Calculated properties

O-adsorbed Al(111) (θ = 14.5 O/nm², initially adsorbate-free surface), 0.83 nm² supercell
functional: r²SCAN+rVV10
number of broken back bonds in the cell: 0.0

additional zinc atom in the amorphous SiO$_2$ matrix, in charge state 0, mean value across supercells
functional: r²SCAN
remark: a learned potential made the glass
Bader charge of Zn (at the start of migration): 0.08 e
net spin moment (at the start of migration): 0 μB
distance from Zn to its nearest atom (at the start of migration): 3.38 Å
strain energy of the glass (at the start of migration): 0.01 eV

Ga_Ni in the outermost plane of δ-Ni$_2$Si(100) (Ni termination), shortest axis b, longest axis c
functional: BEEF-vdW on rescaled rev-vdW-DF2 geometries
remark: the same calculation in rev-vdW-DF2 missed its lab check on pure metals; the clean slab may be magnetic
substitution energy (Ga taken from gaseous GaH3 minus 3/2 H2, Ni returned to ferromagnetic solid Ni): -1.62 eV

otherwise H-passivated Ge(001)-2×1 surface, reaction Br* + H* → HBr(g) (recombinative desorption) at the two atoms of one dimer (Ge-Br and Ge-H), 2.56 nm² supercell
functional: r²SCAN+rVV10
remark: this method missed its lab check on barriers; the saddle may be that of another motion
activation barrier: 1.98 eV
reverse barrier (from the adsorbed products): 0.02 eV
overall barrier (largest rise from any state to a later one, desorption included): 2.30 eV

amorphous Ga2O3, O atom (bonded to 4 Ga; 3.14 Å from the defect) at interstitial H (charge -1; as a hydroxyl; nearest metals Ga at 2.6 Å, Ga at 2.6 Å, Ga at 2.8 Å, Ga at 2.8 Å and Ga at 2.9 Å)
functional: LAK on r²SCAN geometries
remark: such values missed their lab check; a learned potential made the glass; metals trap two of the electrons, and in HSE06 such forms are almost never as stable as charge +1
quadrupole coupling C_Q of ¹⁷O: 2.63 MHz

C in Fd-3m, #227, Ni at a substitutional site, spin state with total moment 2 μB for defect charge 0 and 3 μB for defect charge -1
functional: r²SCAN
remark: the spin is unsure; such values missed their lab check
emission width at 0 K (electron capture at charge 0): 0.22 eV

one Mo atom on free-standing monolayer 1H-MoS$_2$ with one S vacancy in the top face, under 6% biaxial tensile strain
functional: r²SCAN+rVV10
remark: this method missed its lab check
binding energy (at its deepest site, against the free atom, positive if bound): 4.67 eV
energy relative to the free atom (at the transition state for passing through): -3.54 eV
energy relative to bulk Mo (at its deepest site): 1.33 eV
energy relative to bulk Mo (at the transition state for passing through): 2.45 eV
energy relative to an adatom on the pristine sheet (at its deepest site): -2.61 eV
energy relative to an adatom on the pristine sheet (at the transition state for passing through): -1.48 eV

trisilylamine adsorbed on bare monoclinic ZrO2(-111), coverage 0.75 per nm², reacted: split into SiH3 (on O) and Si2NH6 (on Zr), 1 Si-N bond opened
functional: rev-vdW-DF2//r²SCAN+rVV10
remark: not checked against measurements; other products may be lower
reactive adsorption energy from the gas (negative if exothermic): -2.11 eV

2H-WS$_2$ (P63/mmc) with 6.25% of the S atoms replaced by Cl (2.3×10²¹ cm⁻³), layered bulk crystal, periodically repeated neutral dopants, lattice parameters fixed at the undoped r2SCAN+rVV10 values
functional: r²SCAN+rVV10
remark: not checked against measurements; rough, as the carriers share unlike valleys
mean linear lattice strain if the cell were freed: -0.024 %
lattice strain along c if the cell were freed: 0.024 %
lattice strain perpendicular to c if the cell were freed: -0.048 %
linear lattice strain per dopant density: -0.10 Å³
theoretical change in the band gap from the dopants' lattice strain alone: 0.002 eV

clean TiN(100), reaction RuO4 → RuO3* + O* at a full inhibitor layer of ethanethiol (bound by EtSH → C2H5S* + ½ H2; 5.0 per nm²), surface cell area 1.78 nm²
functional: rev-vdW-DF2//r²SCAN+rVV10
remark: not checked against measurements; other bonds change too; the inhibitors move aside, over an unknown barrier
reaction energy (from the separated reactants to the adsorbed products): -4.06 eV

pristine am-InGaZnO$_4$ surface, Si atom (bonded to 2 H and N, and to O of the surface) of intact adsorbed SiH3(NiPr2), coverage 0.86 × 10¹⁴ cm⁻²
functional: HSE06 ΔSCF on r²SCAN+rVV10 geometries
remark: not checked against measurements; one small patch, and a learned potential made the glass; partly dissociated, with a bond stretched by over 18%; at best metastable, as a reacted form is lower; a bond of the surface opens
core-level Si 2p3/2 binding-energy shift (relative to Si bonded to 3 H and N in gaseous SiH3(NiPr2)): 0.94 eV

Al(N(CH$_3$)$_2$)* → Al* + N(CH$_3$)$_2$* on the Mo(110) surface
functional: harmonic transition-state theory on optB88-vdW//rev-vdW-DF2
remark: the same calculation in rev-vdW-DF2 missed its lab check on barriers
log10 of the forward rate constant in s⁻¹ (200 °C): 7.2
log10 of the forward rate constant in s⁻¹ (300 °C): 8.2
log10 of the forward rate constant in s⁻¹ (400 °C): 8.9
log10 of the backward rate constant in s⁻¹ (300 °C, per site at unit coverages): 7.1

gas-phase dissociation SeCl(NEtMe) → Se(NEtMe) + Cl
functional: PBE0-D3(BJ)//ωB97X-D3(BJ)
remark: not checked against measurements
bond dissociation energy at 0 K: 2.58 eV

polar orthorhombic (Pca21) Hf0.5Zr0.5O2 with W on 12.5% of the cation sites and compensating vacancies on 6.25% of the cation sites, stress-free, one quasi-random Zr14Hf12W4O64 cell, uniform polarization reversal through the tetragonal structure
functional: r²SCAN
remark: the same calculation in r2SCAN+rVV10 missed its lab check; the polar phase is strongly distorted; the tetragonal structure is distorted; real films switch at far lower fields
intrinsic coercive field from the path's steepest slope (forward): 17.2 MV/cm
intrinsic coercive field from the path's steepest slope (backward): 29.5 MV/cm

perovskite-structured LaLuO$_3$, (001) film, biaxial ε$_∥$ = 0%, SG Pnma
functional: HSE06 on r²SCAN+rVV10 geometries
remark: not checked against measurements; 4f levels left out
theoretical band gap: 6.59 eV

amorphous Al2O3 with 7.2 OH per nm², etch step *Al + *OH + HCl(g) → *Al-Cl + H2O(g) (HCl turning OH into H2O), 1.11 nm² cell
functional: RPBE//r²SCAN+rVV10
remark: not checked against measurements; a higher saddle may lie on the way; one patch of a glass that a learned potential made; the saddle covers only a later part of the step; the saddle covers only part of the step; the surface is metastable, as it has a lower form
reverse barrier (from the adsorbed products): 0.21 eV

Mo(NtBu)2(NMe2)2 adsorbed on bare Cu2O(111), adsorbed without dissociation, 0.81/nm²
functional: r²SCAN+rVV10
remark: not checked against measurements
adsorption energy (negative if bound): -3.56 eV

Si, defect pair of B at a substitutional site and N at a substitutional site, charge -1, spin 1/2, about C3v symmetry, nucleus: N with 3 Si at 1.83 to 1.84 Å, part of the defect, 3.48 Å from the atom with the most spin
functional: HSE06
remark: sensitive to the k-mesh
net p spin on the atom (in its PAW sphere): 0.003 electrons

isolated O$_2$ molecule on defect-free, free-standing hexagonal bilayer SiO$_2$, saddle-point configuration for penetration
functional: r²SCAN+rVV10
harmonic wavenumber of the guest with the sheet held still (highest mode): 1618 cm-1
harmonic wavenumber of the guest with the sheet held still (2nd highest mode): 220 cm-1
harmonic wavenumber of the guest with the sheet held still (3rd highest mode): 215 cm-1
harmonic wavenumber of the guest with the sheet held still (4th highest mode): 194 cm-1
harmonic wavenumber of the guest with the sheet held still (5th highest mode): 191 cm-1

GaN:P (wurtzite, 4.17% of anion sites substituted), variable-cell relaxation to zero stress, Ga$_{48}$P$_2$N$_{46}$ supercell, single-domain state
functional: HSE06
remark: the same calculation in r2SCAN+rVV10 missed its lab check
piezoelectric constant d33: 2.5 pm/V
piezoelectric constant d31: -1.3 pm/V
piezoelectric constant d15: -2.8 pm/V
piezoelectric constant d33,f of a clamped film (along c): 1.90 pm/V

NiAl intermetallic in Pm-3m, #221, vacancy-mediated migration of Pt, occupying the Al lattice site, associated with a missing Al atom
functional: r²SCAN
remark: not checked against measurements
solute-vacancy binding energy (positive if they attract): 0.35 eV

amorphous In-Ga-Zn oxide (In:Ga:Zn = 1:4:1), Ga atom (bonded to 4 O; 2.62 Å from the defect) at an O vacancy (charge +2; the missing O was bonded to 1 In and 2 Ga; nearest metals Ga at 2.6 Å, In at 2.7 Å, Ga at 3.1 Å, Ga at 3.3 Å and Zn at 3.4 Å)
functional: HSE06 on r²SCAN geometries
remark: such values missed their lab check; a learned potential made the glass; includes a lasting rearrangement of the glass
quadrupole coupling C_Q of ⁷¹Ga: 18.9 MHz

the reaction AlFI3* → AlI3* + F* on Al/Ir-terminated IrAl(110)
functional: optB88-vdW//rev-vdW-DF2
remark: the same calculation in rev-vdW-DF2 missed its lab check; a bond is so stretched that an adsorbate may be little more than its pieces; the barrier may be far too high, as the path may not begin at the reactant's lowest pose; only an estimate, as no saddle converged
activation barrier from the adsorbed reactant: 1.68 eV

gas-phase ion-pair dissociation e⁻ + CF$_3$SH → CF$_3$S⁺ (rearranged) + H⁻ + e⁻, parent molecule: trifluoromethanethiol
functional: ωB97M-V//ωB97X-D3(BJ)
remark: not checked against measurements
thermochemical threshold energy at 0 K: 12.39 eV

amorphous In-Ga-Zn oxide (In:Ga:Zn = 1:1:2), O atom (bonded to 2 In and 2 Zn; 3.44 Å from the defect) at interstitial H (charge +1; as a hydroxyl; nearest metals Zn at 2.5 Å, Zn at 2.6 Å, Zn at 2.6 Å, Zn at 2.9 Å and Zn at 3.0 Å)
functional: HSE06 on r²SCAN geometries
remark: such values missed their lab check; a learned potential made the glass; includes a lasting rearrangement of the glass
quadrupole coupling C_Q of ¹⁷O: -3.00 MHz

two-atom system of uncharged P and Cl in free space, ΔE = E$_{pair}$ − ΣE_atom, lowest electronic state identified
functional: scalar-relativistic r²SCAN
remark: not checked against measurements
interaction energy (1.6 Å apart): -0.245 eV
interaction energy (1.8 Å apart): -2.953 eV

gas-phase silylation reaction AlF$_3$ + SiHCl$_3$ → Al(SiCl$_3$)F$_2$ + HF
functional: r²SCAN-D4//ωB97X-D3(BJ)
remark: not checked against measurements; the saddle lies below the separated products
activation enthalpy at 298 K (from separated reactants, singlet path): 151.2 kJ/mol

one Au atom on a free-standing 1H-MoSe$_2$ sheet with an isolated Mo vacancy, as adsorbed, periodic sheet model with 80 atoms
functional: HSE06+rVV10 on r²SCAN+rVV10 geometries
highest filled level relative to the vacuum (on the atom's side): -5.29 eV
lowest empty level relative to the vacuum (on the atom's side): -4.44 eV

sublimation Ga2(NEt2)2H4(s) → Ga2(NEt2)2H4(g), molecular solid, P21/c, 2 f.u. per primitive cell, assumed isostructural with the aluminum analogue
functional: rev-vdW-DF2
remark: this method missed its lab check on differences between like compounds; this functional's sublimation energies depend on the pseudopotentials
static sublimation energy (no vibrations): 91.2 kJ/mol
sublimation enthalpy at 298 K (estimated as the static energy minus 2RT): 86.2 kJ/mol
energy to separate the crystal into unrelaxed molecules: 92.2 kJ/mol
energy change of a free molecule on relaxing from its shape in the crystal: -1.0 kJ/mol

gaseous [W(NH2)5]2
functional: ωB97M(2)//PBE0-D3(BJ)
remark: a ground state's spin is unsure
energy of the triplet relative to the singlet: 0.6 kJ/mol

InMe3 adsorbed on bare wurtzite ZnO(10-10), adsorbed without dissociation, 0.75/nm²
functional: ωB97M-V//r²SCAN+rVV10
remark: not checked against measurements; partly dissociated, with a bond stretched by over 18%; at best metastable, as a reacted form is lower in r2SCAN+rVV10
adsorption energy (negative if bound): -1.85 eV

vacancy-compensated N-doped tetragonal ZrO$_2$ (P42/nmc), with N on 3.12% of anion sites and vacancies on 1.56% of O sites, Zr$_{32}$O$_{61}$N$_2$ supercell in its lowest-energy orientation, clamped to the -2% biaxially strained (001) plane of the polar phase
functional: r²SCAN+rVV10
remark: this method missed its lab check
mean static permittivity (at fixed strain): 42.0
static permittivity normal to the film (at fixed strain, with its fourfold axis along the film's normal): 19.4
lowest principal static permittivity (at fixed strain): 19.4
middle principal static permittivity (at fixed strain): 47.2
highest principal static permittivity (at fixed strain): 59.3